With DFT (r2SCAN), we obtain for YLuAu6 (Pmm2) a theoretical band gap of 0.00 eV.

With hybrid DFT (HSE06), we obtain for a (100)-oriented surface of SrZnIn2Sn (I4mm) (7.1 Å slab) a theoretical band gap of 0.00 eV.